Computed values

formula  symmetry  lab value  functional  result
CoI<sub>2</sub>  Pna2<sub>1</sub>, no. 33  CoI2 (α, P-3m1): density = 5.68 g/cm³  r2SCAN+U+rVV10  density 4.78 g/cm³; energy above competing phases 9 meV/atom
SrMnFe3As3  P4/nmm  -  PBE  largest atomic moment 3.38 μB; magnetisation 0.00 T; size of the spin polarisation at Fermi level 0.0 %; lead of parallel spins over the best other order -33 meV per magnetic atom
Co<sub>2</sub>AsO<sub>3</sub>Cl  Ama2, no. 40  -  r2SCAN+U  largest altermagnetic splitting 0.16 eV; mean altermagnetic splitting 0.032 eV; lead of the best altermagnetic order over the best other 12.4 meV per magnetic atom
CsCl-type FeRh  -  ordered moment = 3.3 μB (CsCl type, for Fe, antiferromagnetic phase, neutron diffraction), saturation moment per atom = 1.85 μB (CsCl-type, polycrystal, 52.0 at.% Rh; high-temperature ferromagnetic phase, extrapolated to 0 K, magnetization)  r2SCAN  largest atomic moment 3.43 μB; magnetisation 1.92 T; size of the spin polarisation at Fermi level 82 %; lead of parallel spins over the best other order 28 meV per magnetic atom
CsTiO2  I-4  -  r2SCAN+U  formation energy -2.52 eV/atom
IrOs<sub>2</sub>O<sub>6</sub>  P2<sub>1</sub>/c, no. 14  -  r2SCAN  volume 10.7 Å³/atom
Na3NiO4  Pmn21  -  r2SCAN+U  formation energy -1.12 eV/atom
Cu<sub>2</sub>AsTe  Pmm2, no. 25  -  r2SCAN  magnetic moment 0.00 μB/atom
Ca<sub>3</sub>Fe<sub>2</sub>O<sub>5</sub>Br<sub>2</sub>  Imm2, no. 44  -  r2SCAN+rVV10  volume 15.5 Å³/atom
CsKPb<sub>2</sub>F<sub>6</sub>  Fm-3m, no. 225  -  r2SCAN  formation energy -2.64 eV/atom
K<sub>2</sub>PtSe<sub>2</sub>  Immm, no. 71  -  PBE  volume 28.1 Å³/atom
CuMnTe<sub>2</sub>  I-42d, no. 122  -  r2SCAN  largest atomic moment 4.19 μB; magnetisation 0.42 T; size of the spin polarisation at Fermi level 100 %; lead of parallel spins over the best other order 74 meV per magnetic atom
Rb<sub>2</sub>CaMgBi<sub>2</sub>  Pccm, no. 49  -  r2SCAN+rVV10  formation energy -0.74 eV/atom
LiBe<sub>4</sub>AlN<sub>4</sub>  C2/c, no. 15  -  r2SCAN  density 3.02 g/cm³; energy above competing phases 22 meV/atom; cohesive energy 5.16 eV/atom
cubic BaFeO<sub>3</sub>  -  -  r2SCAN  formation energy -2.20 eV/atom
In<sub>6</sub>SCl<sub>4</sub>  P4/mnc, no. 128  -  r2SCAN+rVV10  calculated least direct gap 0.53 eV
Li<sub>11</sub>Sn<sub>3</sub>  Immm, no. 71  -  PBE  calculated band gap 0.00 eV
Li<sub>10</sub>Cu<sub>2</sub>O<sub>7</sub>  I-4m2, no. 119  -  r2SCAN  magnetic moment 0.00 μB/atom
Zn<sub>3</sub>As<sub>2</sub>  R3m, no. 160  Zn3As2 (α): band gap = 0.93 eV (298 K)  r2SCAN  calculated band gap 0.00 eV
HBO<sub>2</sub>  P4<sub>1</sub>, no. 76  HBO2 (phase not stated): formation enthalpy = -794.25 kJ/mol, or -2.058 eV/atom (298.15 K)  r2SCAN  formation energy -1.92 eV/atom
Li<sub>7</sub>Ag<sub>5</sub>S<sub>6</sub>  C2, no. 5  -  r2SCAN+rVV10  formation energy -0.90 eV/atom
TlAgSe  Pnma, no. 62  -  HSE06  calculated band gap 1.07 eV
RbCoF<sub>5</sub>  P4/m, no. 83  -  r2SCAN+U  density 3.53 g/cm³; energy above competing phases 34 meV/atom
SrCaTiO4  Cmcm  -  HSE06  calculated least direct gap 5.57 eV
CuCr<sub>2</sub>Se<sub>3</sub>Cl  Ima2, no. 46  -  r2SCAN  formation energy -0.84 eV/atom
Rb<sub>2</sub>NaScCl<sub>6</sub>  Fm-3m, no. 225  -  r2SCAN+rVV10  calculated band gap 4.40 eV
CdZnB2O5  Pc  -  r2SCAN  density 4.92 g/cm³; energy above competing phases 53 meV/atom; cohesive energy 5.32 eV/atom
Co<sub>2</sub>BeGe<sub>2</sub>  P-3m1, no. 164  -  r2SCAN  shear modulus 82 GPa; Young's modulus 212 GPa
YAlF<sub>6</sub>  R-3, no. 148  -  r2SCAN0  magnetic moment 0.00 μB/atom
FeScNb<sub>2</sub>O<sub>8</sub>  P2/c, no. 13  -  r2SCAN+U  largest atomic moment 3.99 μB; magnetisation 0.00 T; lead of parallel spins over the best other order -1 meV per magnetic atom
Ag<sub>2</sub>PtBr<sub>4</sub>  Cmce, no. 64  -  r2SCAN+rVV10  density 6.63 g/cm³; energy above competing phases 33 meV/atom; cohesive energy 2.97 eV/atom
Cs<sub>2</sub>PtBrCl<sub>4</sub>  P4/mmm, no. 123  -  HSEsol  formation energy -1.42 eV/atom